Calculated properties

According to BEEF-vdW on rev-vdW-DF2 geometries, an ordered monolayer of the silanetriol C6H7F9O3Si (O-H* + R-Si(OH)3 → O-Si(OH)2R* + H2O, R = 1H,1H,2H,2H-perfluorohexyl) on α-quartz SiO2(0001) slab with a geminal hydroxyl coverage of 9.7 OH/nm² (remark: not checked against measurements; the silanes aren't cross-linked; a small difference, which magnifies errors) has a reaction energy per added molecule (on going from 2.44 to 3.25 per nm², negative if favourable) of -0.3 eV.
At the r²SCAN+rVV10 level, an inhibitor layer of pentanenitrile (bound by BuCN → C5H8N* + ½ H2) on clean (111) surface of copper (A = 1.48 nm² per cell) (remark: this method missed its lab check on layers' densities and losses; this layer may not form) shows a reaction energy per added molecule (from 4 to 4.7 per nm²) of 0.11 eV and a reaction energy per added molecule (from 4.7 to 5.4 per nm²) of 0.05 eV.
According to optB88-vdW//r²SCAN+rVV10, an inhibitor layer of acetylacetone (enol) (bound by Hacac + OH* → C5H7O2* + H2O) on amorphous Al2O3 with 7.2 OH/nm² (A = 1.11 nm² per cell) (remark: r2SCAN+rVV10 missed its lab check on layers' densities and losses; one patch of a glass that a learned potential made; the slab has a lower form) has a reaction energy per added molecule (from 0 to 0.9 per nm²) of -0.74 eV, a reaction energy per added molecule (from 0.9 to 1.8 per nm²) of -0.71 eV, a reaction energy per added molecule (from 1.8 to 2.7 per nm²) of -0.17 eV, a reaction energy per added molecule (from 2.7 to 3.6 per nm²) of -0.04 eV and a reaction energy per added molecule (from 3.6 to 4.5 per nm²) of 0.86 eV.
At the optB88-vdW on rev-vdW-DF2 geometries level, an ordered monolayer of the alkyne C6H10 (R-C≡CH → RCC* + ½ H2, R = butyl) on bare Mo(110) (remark: not checked against measurements; a small difference, which magnifies errors) shows a reaction energy per added molecule (on going from 3.58 to 4.09 per nm², negative if favourable) of -2.8 eV and a reaction energy per added molecule (on going from 4.09 to 4.77 per nm², negative if favourable) of -3.5 eV.
According to BEEF-vdW on rev-vdW-DF2 geometries, an ordered monolayer of the phosphonic acid C6H6F9O3P (R-PO(OH)2 → RPO3H* + H*, R = 1H,1H,2H,2H-perfluorohexyl, H* on a surface anion) on (-111) face of bare monoclinic HfO2 (remark: not checked against measurements; a small difference, which magnifies errors; at one density or more, protons moved, so the layer isn't quite the equation's product) has a reaction energy per added molecule (on going from 2.29 to 3.44 per nm², negative if favourable) of -2.3 eV.
According to rev-vdW-DF2, an ordered monolayer of the phosphonic acid C8H19O3P (R-PO(OH)2 → RPO3H* + ½ H2, R = octyl) on pristine (110) facet of W (remark: not checked against measurements; a small difference, which magnifies errors) has a reaction energy per added molecule (on going from 3.54 to 4.04 per nm², negative if favourable) of -3.6 eV and a reaction energy per added molecule (on going from 4.04 to 4.72 per nm², negative if favourable) of -4.2 eV.
According to r²SCAN+rVV10, an inhibitor layer of (3-aminopropyl)triethoxysilane (bound by APTES → SiC9H22NO3* + ½ H2) on bare Ru(0001) (1.57 nm² cell) (remark: this method missed its lab check on layers' densities and losses) has a reaction energy per added molecule (from 0 to 0.6 per nm²) of -2.96 eV, a reaction energy per added molecule (from 0.6 to 1.3 per nm²) of -2.25 eV and a reaction energy per added molecule (from 1.3 to 1.9 per nm²) of 0.29 eV.